Calculated properties

We ran DFT (r2SCAN) on HfN [Fm-3m] (tensile axis ∥ [110], all other σ_ij = 0) (remark: past the first instability in r2SCAN) and found that its min. Hf-N distance at max. stress (neighbors defined at zero strain) is 2.13 Å and its length of the longest original Hf–N bond at the stress maximum is 2.63 Å.